First-principles data

Formula; Space group; Theory; Remark; Maximum zone-center phonon frequency (no LO-TO splitting) [cm^-1]
Ge₂S₂SnTe; P3m1; PBEsol; without LO-TO splitting; 241